DFT-PBEsol gives a Sn-on-Al substitution (site 2 of 2) in VFe₄Al₃ (P4/mmm, #123) (1 in 12) a lattice parameter a of 2.849 Å, a lattice constant c of 11.43 Å, an average distance from the dopant site to its 8 nearest neighbors of 2.547 Å and a relative change in mean atomic volume of 1.659 %. PET-MAD-S 1.6 (machine-learned potential) predicts that an Al-on-Si substitution in CaRh₂Si₂ (I4/mmm, #139) (1 in 10) has a substitution energy E_sub of 0.43 eV. DFT-r2SCAN gives RuAsSe (P21/c) a shortest nearest-neighbor distance of 2.428 Å. DFT-HSE06 gives an As-on-S substitution in RaSrS₂ (R-3m, #166) (1 in 14) a total magnetic moment per cell of 1 μ_B and a highest spin magnetic moment among all atomic sites of 0.344 μ_B. DFT-r2SCAN predicts that Sc₄Bi₄Te₃Se (I4mm, #107) has a calculated density of 7.585 g/cm³, an average distance from each atom to its closest neighbor of 2.948 Å, a lattice parameter a of 6.065 Å, a lattice constant c of 17.59 Å, an avg. distance from Te to its 5 NNs of 3.090 Å and an avg. distance from Se to its 5 NNs of 3.057 Å. DFT-r2SCAN gives the (010) surface of NiCu5Al6 (Cmmm) (6.2 Å film) a density of electronic states g(E) within roughly 0.2 eV on either side of the Fermi level of 0.284 states/eV per atom. DFT-r2SCAN predicts that SrBaCdPbTe₄ (P-1, #2) has an E_form of -1.19 eV atom⁻¹. r2SCAN+SOC gives a neutral Ir vacancy (site 1 of 3) in Hf4Ir3Cu (Pmm2) (32-atom cell) a density of electronic states g(E) within roughly 0.4 eV on either side of the Fermi level of 0.600 states/eV per atom. DFT-PBEsol predicts that NiAuSn₄ (P2₁/c, #14) has a density of electronic states g(E) within roughly 0.4 eV on either side of the Fermi level of 0.462 states/eV per atom. DFT-r2SCAN gives MgTa₂S₄ (Imm2, #44) a calculated maximum bandgap in the neighbourhood of the Fermi energy of 0.289 eV and a calculated energy separation between the highest filled and lowest empty states of 0.289 eV. DFT-PBEsol gives the (110) surface of CuIn3 (P21/m) (10.6 Å film) (remark: doubtful) a density of electronic states g(E) within roughly 0.2 eV on either side of the Fermi level of 0.394 states/eV per atom. DFT-r2SCAN gives a neutral Cs vacancy (3-fold site) in Cs2AuCdO (P-1) (30-atom cell) a density of electronic states g(E) within roughly 0.4 eV on either side of the Fermi level of 0.143 states/eV per atom. PBEsol+DMFT gives the (110) surface of TaMn4Al3 (P4/mmm) (4.2 Å film) a largest screened d-shell local moment in the paramagnetic phase of 3.399 μ_B and a maximum instantaneous local moment of a d shell of 3.571 μ_B. MS-PBEl predicts that a (111) slab of manganese diantimonide (MnSb₂) (Pa-3, #205) (11.2 Å film) has a vacuum work function of 4.43 eV. DFT-PBEsol predicts that Li₄Si₂TeSe₄S (Cm, #8) has a polycrystalline longitudinal sound velocity of 3.731 km s⁻¹, a transverse sound velocity v_t of the polycrystalline aggregate of 1.908 km s⁻¹ and a Debye temperature from elastic constants of 223.6 K. DFT-PBEsol predicts that a Hf-on-Sc substitution in 2H-ScCuO₂ (1 in 8) has a substitution energy E_sub of 1.83 eV. DFT-PBEsol gives ScTa6Nb2 (Immm) a mean atomic volume of 18.0 Å3/atom. revM06 predicts that an In-on-Bi substitution (next to 2 S and 4 Te) in Bi₂Sb₄STe₈ (P1, #1) (1 in 4) has a calculated maximum bandgap in the neighbourhood of the Fermi energy of 1.958 eV and a calculated energy separation between the highest filled and lowest empty states of 1.958 eV. MS0 gives a (110) slab of IrGe (Pnma, #62) (9.0 Å film) a vacuum work function of 4.74 eV. DFT-r2SCAN predicts that HfCoAl₅ (P4/mmm, #123) has a lattice parameter a of 4.080 Å and a lattice constant c of 6.622 Å. EAM (force field) gives MgAu₂AgAl₂ (P-3m1, #164) an elastic tensor component C11 of 144.2 GPa, an elastic tensor component C12 of 83.37 GPa, an elastic tensor component C13 of 64.16 GPa, an elastic tensor component C33 of 142.4 GPa and an elastic tensor component C44 of 13.11 GPa. DFT-r2SCAN predicts that a neutral Te-site vacancy (site 2 of 3) in Sc₅Te₈ (C2/m, #12) (26-atom cell) has an average outward relaxation of the first-neighbor shell around the defect of 0.302 Å and a displacement d_max of the most displaced host atom of 0.347 Å. PET-OMat-S (machine-learned potential) gives a neutral Fe-on-Al antisite (14-fold site) in NdFe4Al8 (I4/mmm) (26-atom cell, from the pure elements) a formation energy E_f of 0.73 eV. DFT-r2SCAN predicts that KCd₂Zn₂As₃ (R-3m, #166) has a mean atomic volume of 24.4 Å3/atom.